DFT results

[r2SCAN] low-density non-crystalline InGaZnO4 (mass density 5.53 g/cm³), O atom (bonded to 2 In, 1 Ga and 1 Zn; 2.62 Å from the defect) at interstitial H (charge -1; as a hydroxyl; nearest metals Zn at 2.4 Å, Ga at 2.4 Å, Ga at 2.5 Å, Ga at 2.6 Å and In at 2.7 Å) (remark: such values missed their lab check; a learned potential made the glass; metals trap two of the electrons, and in HSE06 such forms are almost never as stable as charge +1; includes a lasting rearrangement of the glass): electric quadrupole coupling constant C_Q of the O-17 nucleus = 1.94 MHz, asymmetry parameter of the nuclear quadrupole interaction = 0.03